{"formula": "B2H6 adsorbed on Ru(0001)-(2×2)-O with 0.25 ML O in hcp hollows", "case": "molecular adsorbate, areal density 0.99 nm⁻²", "xc": "RPBE", "remark": "at best metastable, as a reacted form is lower in r2SCAN+rVV10", "shortest H(adsorbate)-Ru(surface) bond length [Å]": 1.92}